Simulation summary

AgAlSnSe4 [Imma], neutral Sn vacancy, 28-atom cell, from the pure elements / DFT-LDA (remark: doubtful: it includes the strain energy of another functional's geometry) / formation energy: 4.0 eV
Bi2Si2O7 [C2/m] / r2SCAN meta-GGA / calculated band gap: 2.7 eV
Ga2AgPt2 [P4/mbm], (100) surface plane, thickness t = 7.4 Å / PET-MAD-S 1.6 (machine-learned potential) / surface energy: 1.4 J/m²
W2MoO8 [Amm2] / HSE06 hybrid DFT / density of states within about 0.4 eV of the Fermi level: 0.148 states/eV per atom
SiGe [Fmmm], (010) surface plane, 14.3 Å slab, dangling bonds saturated with H / BEEF-vdW / electron affinity: 4.0 eV
InTaO4 [C2/m] / DFT (PBEsol) / calculated band gap: 3.4 eV
Ga7AlTe3Se5 [P3m1], Br substituting for Se (site 2 of 5), 1 in 15 / DFT-LDA (remark: doubtful: it includes the strain energy of another functional's geometry) / substitution energy: 1.0 eV
Ga2InAs2Sb [I-4m2], (100) surface plane, thickness t = 10.5 Å / DFT (PBEsol) / ionization potential: 4.6 eV